α-quartz silicon dioxide, Mg–vacancy defect pair (Mg(Si)–Va(O)), charge 0
functional: DFT-r2SCAN
remark: such values missed their lab check; an unsure alignment
initial-state shift in Si 2p core-electron binding energy (ΔCEBE) from its perfect-crystal value, for a single atom 4.3 Å from the defect center: -1.17 eV
initial-state shift in O 1s core-electron binding energy (ΔCEBE) from its perfect-crystal value, for a single atom 4.7 Å from the defect center: 0.68 eV
initial-state shift in Si 2p core-electron binding energy (ΔCEBE) from its perfect-crystal value, for a single atom 5.1 Å from the defect center: -1.13 eV
silicon 2p initial-state core-level shift (CLS) in binding energy with respect to the pristine crystal, for the one atom with the lower value among 2 inequivalent types 5.2 Å from the center of the defect: 1.18 eV
initial-state Si 2p core-level binding energy shift relative to the pristine crystal for an atom 5.2 Å from the defect center (higher value of 2 inequivalent site types at that distance): 1.24 eV

c-silicon, Ga at a substitutional site, charge -1
functional: DFT-r2SCAN
remark: such values missed their lab check; one k-point can split like atoms by about 0.3 eV; the frozen core may make Si's shifts 10 to 20% too large
initial-state Si 2p core-level shift (CLS) in binding energy vs. pristine bulk, mean over 4 atoms 2.4 Å from the defect centre: -0.69 eV
initial-state Si 2p core-level shift (CLS) in binding energy vs. pristine bulk, mean over 12 atoms 3.9 Å from the defect centre: -0.33 eV